Simulation summary

Within r²SCAN, Ba1 Co2 Ge2 (Fddd) is found to have a volume of 19.7 Å³/atom.
Within r2SCAN+rVV10, C13H22N2O (P-1) is found to have a nearest neighbours (H–N) of 1.02 Å, a nearest neighbours (C–H) of 1.09 Å, a nearest neighbours (C–O) of 1.24 Å and a nearest neighbours (C–N) of 1.33 Å.
Within HSE06, As2 Li2 Na1 Y1 (P-3m1) is found to have a calculated band gap of 0.87 eV.
Within r2SCAN+rVV10, Ba7 Sb1 Se5 (Cmcm) is found to have a states at the Fermi level of 0.13 per eV per atom.
Within r²SCAN, Co2 Pd2 Zr7 (Imm2) is found to have a unscreened plasma energy of free electrons of 2.38 eV, a least unscreened plasma energy over polarisations of 1.66 eV, a lowest plasmon of 14.76 eV, a plasmonic quality −ε1/ε2 at 633 nm of 0.09, a sunlight absorbed by an opaque piece of 40 % and a daylight through a 10 nm film of 21 %.
Sr2RuH6 (Fm-3m) was studied in r²SCAN, where its r2SCAN gap without the coupling equals 2.57 eV.
Within r²SCAN, Ge1 Hf2 Ir1 (P2<sub>1</sub>/m) is found to have a volume of 18.8 Å³/atom.
Within r²SCAN, Au4 Y3 (R-3) is found to have an interband ε2 (0.5 eV) of 128, an interband ε2 (0.75 eV) of 82, an interband ε2 (1 eV) of 44, an interband ε2 (1.25 eV) of 27, an interband ε2 (1.5 eV) of 21 and an interband ε2 (2 eV) of 11.
Within r²SCAN, Ga1 Mg2 Pd1 (P6<sub>3</sub>/mmc) is found to have a shear modulus of 43.9 GPa, a Young's modulus of 111 GPa, a Poisson ratio of 0.27, a density of 5.20 g/cm³, a hydrostatic bulk modulus of 77.4 GPa and a universal anisotropy index of 0.18.
cadmium metavanadate (CdV<sub>2</sub>O<sub>6</sub>) (C2/m) was studied in r²SCAN, where its electron density of states mass equals 8.1 m_e, its effective density of conduction states at 300 K equals 5.8e+20 per cm³, its distance to the next conduction band equals 0.08 eV, its hole mass equals 4.3 m_e, its hole density of states mass equals 12 m_e and its effective density of valence states at 300 K equals 1.1e+21 per cm³.
Ge4 Ni1 Pt3 Y2 (P-4m2) was studied in r²SCAN, where its volume equals 17.9 Å³/atom.
Within r²SCAN, La3 Pd2 Pt1 (Cmmm) is found to have a mean interband ε2 from 800 to 2500 nm of 9.6.
Within r²SCAN, Mg3(BO3)(OH)2F (Pm) is found to have a calculated band gap of 4.58 eV.
Within r²SCAN, Sc3Co7Zn2 (R-3m) is found to have a states at the Fermi level of 0.66 per eV per atom.
Within r²SCAN, Cr4 Se8 Ti1 (P-3m1) is found to have a site moments (Ti) of 0.10 μB.
La5MgGa4 (P4/mmm) was studied in r²SCAN, where its reflectance (450 nm) equals 61 %, its reflectance (550 nm) equals 62 %, its reflectance (633 nm) equals 59 % and its reflectance (650 nm) equals 60 %.
CsNaLiP (R3m) was studied in r2SCAN+rVV10, where its formation energy equals -0.49 eV/atom.
inverse spinel zinc orthostannate (Imma) was studied in GW (G0W0@r2SCAN), where its calculated band gap equals 3.23 eV.
Within r²SCAN, Mg3PdCu2 (P-3m1) is found to have a formation energy of -0.28 eV/atom.
Within r²SCAN, Ir3 S2 Te4 (C2/m) is found to have an elastic constant (C11) of 234 GPa, an elastic constant (C12) of 70.9 GPa, an elastic constant (C13) of 66.4 GPa, an elastic constant (C22) of 217 GPa, an elastic constant (C23) of 68.5 GPa and an elastic constant (C33) of 127 GPa.
Within r²SCAN, Sn3 Sr3 Zn2 (Cmcm) is found to have a states at the Fermi level per eV per atom of its element (Sr 4d) of 0.086, a states at the Fermi level per eV per atom of its element (Zn 3d) of 0.002, a states at the Fermi level per eV per atom of its element (Sn 5s) of 0.011 and a states at the Fermi level per eV per atom of its element (Sn 5p) of 0.068.
Within r²SCAN, Cs1 Ga7 (R-3m) is found to have a nearest neighbours (Ga–Ga) of 2.53 Å and a nearest neighbours (Cs–Ga) of 3.78 Å.
Ag2 As1 Se3 (Imm2) was studied in r2SCAN+rVV10, where its elastic constant (C44) equals 13.9 GPa, its elastic constant (C55) equals 10.2 GPa and its elastic constant (C66) equals 1.0 GPa.
In2 Sc5 Te2 (Cmce) was studied in r²SCAN, where its nearest neighbours (In–In) equals 2.88 Å, its nearest neighbours (Sc–In) equals 2.94 Å and its nearest neighbours (Sc–Te) equals 2.98 Å.
Within r2SCAN+rVV10, C<sub>26</sub>H<sub>14</sub>F<sub>4</sub>I<sub>2</sub>N<sub>6</sub> (P-1) is found to have a shear modulus of 5.5 GPa, a Young's modulus of 14.3 GPa, a Poisson ratio of 0.31, a density of 2.09 g/cm³, a hydrostatic bulk modulus of 11.3 GPa and a universal anisotropy index of 4.1.
Within r²SCAN, B2 C1 Pu1 (R-3m) is found to have a shear modulus of 124 GPa, a Young's modulus of 296 GPa, a Poisson ratio of 0.19, a density of 10 g/cm³, a hydrostatic bulk modulus of 155 GPa and a universal anisotropy index of 0.57.
Co2 Si1 Sr1 (R-3m) was studied in r2SCAN+SOC, where its orbital moments (spins along c, Co) equals 0.050 μB and its orbital moments (spins along a, Co) equals 0.062 μB.
SrCa2Pd (Cmcm) was studied in r²SCAN, where its mean Bader charge (Sr) equals 1.05 e, its mean Bader charge (Ca) equals 0.82 e and its mean Bader charge (Pd) equals -2.69 e.
Ba4Zn5Al (I4mm) was studied in r²SCAN, where its site moments (Ba) equals 0.07 μB.
Within r²SCAN, Au2 Ga2 Mg1 Zr1 (P-6m2) is found to have a nearest neighbours (Au–Ga) of 2.56 Å, a nearest neighbours (Zr–Ga) of 2.90 Å and a nearest neighbours (Mg–Au) of 2.98 Å.
NbVWRu (F-43m) was studied in r²SCAN, where its cohesive energy with spin-orbit coupling equals 6.34 eV/atom.
Within r²SCAN, Am1 O3 Zr1 (Pnma) is found to have a magnetic moment of 0.00 μB/atom.